First-principles data

A complex of substitutional Sn and an interstitial C atom in diamond cubic Si in Fd$\bar{3}$m (charge +1, spin 1/2, about Cs symmetry, nucleus: Si with 4 Si at 2.31 to 2.36 Å, 3.39 Å from the atom with the most spin, mean of 2 alike) was studied in r2SCAN on HSE06 geometries (remark: sensitive to the k-mesh), where its integrated spin magnetization in the atom's Voronoi volume equals 0.040 electrons.